Crystal; Space group; Case; Theory; Remark; Result
cubic CrMn₂Ni; Fm-3m, cubic; +2.4% biaxial strain in the (001) plane; PBEsol; doubtful; net magnetization 1.0 μB per atom
Mg5Zn; R32; -; HISS; -; calculated energy band gap 0.0 eV